HSE06 hybrid DFT gives a Ba_Hf center in monoclinic hafnium dioxide (P21/c, #14) (overall spin moment 1 μB when the defect charge is +1, 0 μB when it is 0) (remark: such energies were too low in their lab check) a photon energy of vertical emission on electron capture at charge +1, if radiative of 3.56 eV.